Computed values

| Crystal | Symmetry | System | Theory | Remark | Result | lab value |
|---|---|---|---|---|---|---|
| Cd<sub>4</sub>SSe<sub>2</sub>Te | P3m1, no. 156 | neutral missing Se atom (site 1 of 2), 32-atom supercell | DFT (PBE) | - | mean outward displacement of first-shell atoms from the defect site -0.212 Å; greatest distance moved by any host atom 1.143 Å | - |
| VReSi4 | C2/m | - | PET-OMat-S (machine-learned potential) | - | formation energy -0.4 eV per atom | - |
| monoclinic In6TeSSe4 | No. 8 | two-dimensional crystal, 1-layer-thick film | PBE+D3(BJ) | doubtful | electron affinity (EA) 4.2 eV | - |
| quartz-type germanium(IV) oxide | - | (0001) slab, 11.2 Å thick | DFT (r2SCAN) | - | theoretical direct gap E<sub>g</sub>,dir 3.811 eV | bulk GeO2 (hexagonal, quartz type, P3121): band gap 6.6 eV |
| PtSeS | P21/c | - | DFT (PBEsol) | - | average volume per atom 22 Å3/atom | - |
| dichromium tritelluride | R-3, no. 148 | - | LAK | - | mean density of states in a window of roughly ±0.4 eV centred on E<sub>F</sub> 0.231 states/eV per atom; spin polarization ratio near the Fermi energy 72.78 %; largest atomic spin magnetic moment 3.422 μ_B | Cr2Te3 (P-31c): ordered moment 2.1 μB (for Cr, neutron diffraction) |
| Pt<sub>2</sub>Ni<sub>5</sub> | R-3m, no. 166 | - | DFT (PBE) | doubtful: it includes the strain energy of another functional's geometry | formation energy 0.0 eV per atom | - |
| Hf<sub>5</sub>ZrN<sub>6</sub> | C2/m, no. 12 | - | MACE-MPA-0 (machine-learned potential) | - | bulk modulus B<sub>0</sub> 276 GPa | - |